Computed values

According to r2SCAN+SOC, Mo3Nb2Ti(1 1 0) (Amm2, #38) (d_slab = 7.8 Å) has a calculated band gap of 0.00 eV.
At the PBEsol level, a neutral Co vacancy in TaCoAl2 (P4/mmm) (32-atom cell) shows a density of states within about 0.4 eV of the Fermi level of 0.428 states/eV per atom.